{"compound": "SiBr3/Mo(111)", "method": "rev-vdW-DF2", "remark": "this method missed its lab check", "formation energy (against HBr(g), SiH4(g) and H2(g)) [eV]": -5.32}
{"compound": "F on O's site in amorphous In-Ga-Zn oxide (In:Ga:Zn = 2:1:2)", "system": "at an O site originally bonded to Ga at 1.82 Å, In at 2.17 Å, In at 2.27 Å, In at 2.31 Å, Fermi level at the conduction band minimum, against ½F2 and ½O2", "method": "HISS", "remark": "a learned potential made the glass; not checked against measurements; one site in one model", "formation energy (charge +1) [eV]": -0.14}
{"compound": "CH2CH adsorbed on Ru(0001)", "method": "r2SCAN+rVV10//rev-vdW-DF2", "remark": "the same calculation in rev-vdW-DF2 missed its lab check", "formation energy (against CH4(g) and H2(g)) [eV]": 1.28}
{"compound": "O-site N dopant in a-InGaZnO4 (270 K/ps quench)", "system": "O site, original bond lengths Ga–O 1.90 Å, Zn–O 1.98 and 2.05 Å, In–O 2.19 Å, EF at the CBM, referenced to ½N2 and ½O2", "method": "HISS", "remark": "a learned potential made the glass; not checked against measurements, and a related check on crystals missed; one site in one model", "formation energy (charge +1) [eV]": 6.12, "formation energy (charge -1) [eV]": 3.75}
{"compound": "interstitial F in amorphous In-Ga-Zn-O with an In:Ga:Zn atomic ratio of 4:2:3", "system": "site where it relaxes to a fluoride ion in the -1 charge state, d(F–Zn) = 2.08, 2.19, 2.29 Å, EF = EC, μ_F = ½E(F2)", "method": "DD-PBE0", "remark": "a learned potential made the glass; not checked against measurements; one site in one model", "formation energy (charge -1) [eV]": -3.36}
{"compound": "Rh(Me-amd)(CO) adsorbed on Rh(111)", "system": "Me-amd: N,N'-dimethylacetamidinate", "method": "RPBE//rev-vdW-DF2", "remark": "the same calculation in rev-vdW-DF2 missed its lab check", "formation energy (against Rh(s), CH4(g), NH3(g), H2O(g) and H2(g)) [eV]": 7.11}
{"compound": "adsorbed Al(C2H5)3Cl on Al-terminated Al3Ti(110)", "method": "rev-vdW-DF2", "remark": "this method missed its lab check", "formation energy (against Al(s), CH4(g), HCl(g) and H2(g)) [eV]": 1.96}
{"compound": "oxygen vacancy (V_O) close to the interface between amorphous Al2O3 and amorphous In3GaZn2O8", "system": "with the Fermi level at the a-In3GaZn2O8 VBM and O2 molecules as reference state, 2.3 Å into a-In3GaZn2O8 from interface 1, bonds to 2 gallium and 1 zinc", "method": "HISS", "remark": "one site in one model; not converged with the cell's size; not checked against measurements", "formation energy (charge +1) [eV]": 1.47}
{"compound": "oxygen vacancy (V_O) close to the interface between amorphous HfO2 and amorphous Al2O3", "system": "3.0 Å into a-HfO2 from interface 2, 2 Hf neighbors (EF = E_VBM of a-HfO2, μ set by O2 molecules)", "method": "HISS", "remark": "one site in one model; a lower structure may be missing; not checked against measurements", "formation energy (charge +2) [eV]": -2.15}
{"compound": "near-interfacial nitrogen vacancy in the Si3N4/Si(111) system", "system": "d = 2.9 Å into a-Si3N4 from interface 2, 3 Si nearest neighbors, EF − EV(Si) = 0, N2-molecule chemical potential", "method": "HISS", "remark": "one site in one model; includes a wider rearrangement of the stack; not checked against measurements", "formation energy (charge -1) [eV]": 3.16}
{"compound": "CCHCH(O)CHCH ring adsorbed on Ir(211)", "method": "r2SCAN+rVV10//rev-vdW-DF2", "remark": "the same calculation in rev-vdW-DF2 missed its lab check", "formation energy (against H2O(g), CH4(g) and H2(g)) [eV]": 5.55}
{"compound": "SiHCl2 on Ni/Si-terminated NiSi(111) with preadsorbed acac (1.9 nm⁻²)", "system": "1.54 nm² cell, acac: acetylacetonate", "method": "r2SCAN+rVV10//rev-vdW-DF2", "remark": "the same calculation in rev-vdW-DF2 missed its lab check on clean surfaces", "formation energy (against HCl(g), SiH4(g) and H2(g)) [eV]": -2.67}
{"compound": "adsorbed PF on the Ru/Si-terminated (110) surface of CsCl-type RuSi", "method": "RPBE//rev-vdW-DF2", "remark": "the same calculation in rev-vdW-DF2 missed its lab check", "formation energy (against HF(g), PH3(g) and H2(g)) [eV]": -0.49}
{"compound": "adsorbed CH3O on Si-terminated CoSi2(111)", "method": "optB88-vdW//rev-vdW-DF2", "remark": "the same calculation in rev-vdW-DF2 missed its lab check", "formation energy (against CH4(g), H2O(g) and H2(g)) [eV]": 0.20}
{"compound": "adsorbed SiHCl on Si-terminated Mo5Si3(110)", "method": "r2SCAN+rVV10//rev-vdW-DF2", "remark": "the same calculation in rev-vdW-DF2 missed its lab check", "formation energy (against SiH4(g), HCl(g) and H2(g)) [eV]": -1.81}
{"compound": "interstitial O in amorphous In-Ga-Zn-O with an In:Ga:Zn atomic ratio of 4:1:1", "system": "at a site where it rests at charge 0 as a peroxide ion, with O bonded to In at 2.32 Å, In at 2.35 Å, Zn at 2.49 Å, and O bonded to In at 2.24 Å, In at 2.27 Å, In at 2.62 Å, Fermi level at the conduction band minimum, against ½O2", "method": "DD-PBE0", "remark": "a learned potential made the glass; not checked against measurements, and a related check on crystals missed; a single hole may be bound too weakly; one site in one model; includes a lasting rearrangement of the glass", "formation energy (charge -1) [eV]": 0.06}